C8H8Br4 (P21/c) | r2SCAN+rVV10 | B_0: 13 GPa
K3Na2InO4 (#14) | r2SCAN | B_0: 45 GPa
Ba3Sr2CaO6 (#12) | r2SCAN | B_0: 85 GPa
Ca3Pt6Si2 (#229) | r2SCAN | B_0: 133 GPa
La4Zn2N (#12) | r2SCAN | B_0: 47 GPa
C2H4CdCl2N4 (#14) | r2SCAN+rVV10 | B_0: 29 GPa
C1b MnNiSb | r2SCAN | B_0: 111 GPa
Mg5Zn6 (#65) | r2SCAN | B_0: 60 GPa
Ruddlesden–Popper NaNdTiO4 (#129) | r2SCAN | B_0: 126 GPa
MgAlCrS4 (Imma) | r2SCAN | B_0: 88 GPa
SrC4O4·3H2O (#2) | r2SCAN+rVV10 | B_0: 44 GPa
Y3Rh2Ag (P4/mmm) | r2SCAN | B_0: 95 GPa
DyIr2B2 (Fddd) | r2SCAN | B_0: 212 GPa
SrThV2O8 (#119) | r2SCAN | B_0: 119 GPa
Sm2O2Se (#164) | r2SCAN | B_0: 114 GPa
Sr2FeH6 (#225) | r2SCAN | B_0: 55 GPa